Formula	Symmetry	Functional	Result
bilayer of KRe2O4F7	-	r2SCAN+rVV10	work of separation 0.296 J/m²; shear stiffness 37.0 GPa/nm; gap between the layers' outermost nuclei 0.105 Å
Mn3FeP4	Pm, #6	r2SCAN meta-GGA	shear modulus 123 GPa; Young's modulus 280 GPa
Pm-3m ErMg(100) on R-3m HgIn(01-12)	-	r2SCAN+rVV10	work of separation 2.52 J/m²; shortest distance across 3.01 Å; contact potential -0.869 eV
Cmme Pb2OClF(111) on P-3m1 La2O3(0001)	-	r2SCAN+rVV10	work of separation 0.777 J/m²; shortest distance across 2.31 Å; interface dipole 0.961 eV